Computed values

| Formula | Symmetry | Functional | Mean atomic volume [Å³ per atom] |
|---|---|---|---|
| FePb2 | Fmmm | SevenNet-l3i5 (machine-learned potential) | 22.3 |